First-principles data

TaSn (P213), (001) surface, 5.4 Å film | r2SCAN | mean nearest-neighbor separation 2.702 angstrom | height difference between the highest and lowest nuclei in the film 4.069 angstrom | minimum atomic pair distance r_min 2.609 angstrom
Hf4VC5, thin film exposing the (001) face, about 11 Å thick ({100} on the underlying cubic axes), with B for the outermost C | PBEsol | mean nearest-neighbor separation 2.188 angstrom | thickness between the outermost atoms 9.156 angstrom | distance from a substituent to the closest unsubstituted atom of the slab 2.276 angstrom